Calculations on Na2SiH6 (P-3m1) with r2SCAN meta-GGA yield a cell volume per atom of 9 Å^3/atom.
Calculations on filled skutterudite UFe4P12 with r2SCAN meta-GGA yield a cell volume per atom of 14 Å^3/atom.